Calculated properties

- a-SiO2 (free OH areal density 1.4 nm⁻²), one impact of a neutral 50 eV Ar atom, incident at 55° from the normal, on a line that passes 1.36 Å from O 3.6 Å below the top and 1.60 Å from O 4.2 Å below the top, slab at 0 K: r2SCAN molecular dynamics (remark: the total energy wasn't well conserved; one trajectory, not a mean; a learned potential made the glass) highest single-atom oxygen recoil energy in the target 19.61 eV, highest single-atom silicon recoil energy in the target 4.36 eV, highest single-atom hydrogen recoil energy in the target 0.31 eV